First-principles data

Within LDA, Co in fcc Ir (at the Σ3 (112)[1-10] STGB) (substituting for Ir, 2.76 solute atoms per nm²) (remark: the functionals differ on the solute's moment) is found to have a Co solute magnetic moment of 0.86 μB. Within r2SCAN, Co_Al at the Σ5(210)[001] STGB in RuAl (CsCl structure) (0.84 solute atoms per nm²) (remark: the functionals differ on the solute's moment) is found to have a Co solute magnetic moment of 2.07 μB.